First-principles data

Crystal, Space group, Case, Theory, Remark, Result
added Bi atom in a-SiO2, -, "defect charge 0, energetically preferred site of each cell, arithmetic mean over cells", DFT-r2SCAN, this method missed its lab check; a learned potential made the glass, distance from Bi to its nearest atom 3.42 Å
an extra Bi atom in fluorosilicate glass (SiOF) with 7% F, -, "charge -1, mean over cells' lowest sites", DFT-r2SCAN, this method missed its lab check; the glass is a bond-switching model, distance from Bi to its nearest atom 2.54 Å
Cu, #225, "Bi_Cu at the 1/2⟨110⟩ edge dislocation, 1/2⟨110⟩(111) slip system, dislocation line along ⟨112⟩, one defect every 8.7 Å along the dislocation", DFT-PBEsol, -, distance from Bi to its nearest atom (at the core) 2.62 Å; Löwdin charge of Bi (at the core) -0.73 e; distance of its best site from the core's centre 4.2 Å; excess Voronoi volume of its best site in the clean core 5.8 %
Mo, #229, "Bi solute substituting for Mo at the screw dislocation with Burgers vector 1/2⟨111⟩, 1/2⟨111⟩ dislocation, line along ⟨111⟩, one defect every 8.1 Å along the dislocation", DFT-PBEsol, -, distance from Bi to its nearest atom (in the bulk) 2.79 Å; Löwdin charge of Bi (in the bulk) -0.02 e